First-principles data

crystal  space group  case  method  result
bcc Fe  Im-3m  (001) surface, 5.7 Å film  PBE  density of electronic states g(E) within roughly 0.2 eV on either side of the Fermi level 1.373 states/eV per atom; degree of spin polarisation around EF -68.38 %; maximum spin magnetic moment on a single atom 2.924 μB
W3GeSi5  #42  (010) facet, slab thickness = 6.8 Å  PBEsol  density of electronic states g(E) within roughly 0.2 eV on either side of the Fermi level 0.692 states/eV per atom